Within r2SCAN, a neutral nitrogen monovacancy (V$_\text{N}$) in GaZr$_{3}$N$_{2}$ (space group P6$_{3}$/mmc) (N-rich) is found to have a formation energy of 3.88 eV.

Within r2SCAN, a neutral magnesium monovacancy (V$_\text{Mg}$) in MgTiN$_{2}$ (space group R-3m) (Mg-rich) is found to have a formation energy of 4.91 eV.

Within r2SCAN, a neutral oxygen monovacancy (V$_\text{O}$) in cubic strontium stannate (space group Pm-3m) (O-rich) is found to have a formation energy of 4.33 eV.

A neutral selenium monovacancy (V$_\text{Se}$) in Cs$_{2}$Bi$_{4}$Se$_{7}$ (space group P2$_{1}$/m) (Se-rich) was studied in r2SCAN+rVV10, where its formation energy equals 1.95 eV.

Within r2SCAN, a neutral Pd vacancy in NbPdSi (space group Pnma) (Pd-rich) is found to have a formation energy of 2.00 eV.

Within r2SCAN, a neutral oxygen monovacancy (V$_\text{O}$) in calcium ferrite-type magnesium aluminate (space group Pnma) (O-rich) is found to have a formation energy of 7.29 eV.

Within r2SCAN+rVV10, a neutral tellurium monovacancy (V$_\text{Te}$) in Y$_{4}$SiTe$_{3}$ (space group Cmmm) (Te-rich) is found to have a formation energy of 4.11 eV.

Within r2SCAN, a neutral Cu vacancy in stannite Cu2HgGeTe4 (space group I-42m) (Cu-rich) is found to have a formation energy of 0.33 eV.

A neutral bismuth monovacancy (V$_\text{Bi}$) in Sr$_{2}$BiFeS$_{5}$ (space group Pnma) (Bi-rich) was studied in r2SCAN+rVV10, where its formation energy equals 2.61 eV.

A neutral tungsten monovacancy (V$_\text{W}$) in W$_{3}$MoSe$_{8}$ (space group P-6m2) (W-rich) was studied in r2SCAN+rVV10, where its formation energy equals 5.46 eV.

A neutral nitrogen monovacancy (V$_\text{N}$) in AuTi$_{5}$N$_{4}$ (space group R-3m) (N-rich) was studied in r2SCAN, where its formation energy equals 2.98 eV.

A neutral nickel monovacancy (V$_\text{Ni}$) in Fe$_{3}$Ni (space group Cmmm) (Ni-rich) was studied in r2SCAN, where its formation energy equals 1.65 eV.

Within r2SCAN, a neutral W vacancy in LiScW2O8 (space group C2/c) (W-rich) is found to have a formation energy of 13.79 eV.

A neutral rhodium monovacancy (V$_\text{Rh}$) in ScRh$_{2}$Si (space group Cmcm) (Rh-rich) was studied in r2SCAN, where its formation energy equals 2.19 eV.

A neutral sulfur monovacancy (V$_\text{S}$) in Mg$_{3}$HgS$_{4}$ (space group I-42m) (S-rich) was studied in HSE06, where its formation energy equals 2.96 eV.

Within r2SCAN+rVV10, a neutral indium monovacancy (V$_\text{In}$) in BiInTe$_{2}$ (space group R-3m) (In-rich) is found to have a formation energy of 0.28 eV.